| Compound | Space group | Method | Result | experimental value |
|---|---|---|---|---|
| CdRh2O4 | Fd-3m | DFT (r2SCAN) | density 7.46 g/cm³; energy above competing phases -52 meV/atom; cohesive energy 4.38 eV/atom | - |
| Ba₄HgSn₆ | P6̄m2, hexagonal | r2SCAN+rVV10 | density 6.13 g/cm³; energy above competing phases 42 meV/atom; cohesive energy 3.47 eV/atom; states at Fermi level 0.39 per eV per atom | - |
| B₂O₃ | Fdd2, orthorhombic | DFT (r2SCAN) | density 1.92 g/cm³; cohesive energy 6.67 eV/atom | B2O3 (amorphous, vitreous): density = 1.844 g/cm³ (298 K); B2O3 (phase not stated): cohesive energy = 748.81 kcal/mol (single crystal, 0 K) |
| TeS2 | P-3m1 | DFT (r2SCAN) | density 4.10 g/cm³; energy above competing phases 113 meV/atom; cohesive energy 2.61 eV/atom | - |
| BaTi₂O₅ | C2/m, monoclinic | r2SCAN+rVV10 | density 5.17 g/cm³; energy above competing phases 8 meV/atom; cohesive energy 6.74 eV/atom | BaTi2O5 (monoclinic, C2): density = 5.2 g/cm³ (single crystal) |
| epsilon-HfH₂ | I4/mmm, tetragonal | DFT (r2SCAN) | density 11.62 g/cm³; energy above competing phases -49 meV/atom; states at Fermi level 0.15 per eV per atom | density = 11.4 g/cm³ |
| NaMg₂In₄ | P4/mmm, tetragonal | DFT (r2SCAN) | density 4.68 g/cm³; cohesive energy 2.12 eV/atom; states at Fermi level 0.431 per eV per atom | - |
| Lu2O3 | Pbcn | DFT (r2SCAN) | density 10.05 g/cm³; energy above competing phases 63 meV/atom; cohesive energy 7.23 eV/atom | Lu2O3 (cubic, Ia-3): density = 9.42 g/cm³ (293 K) |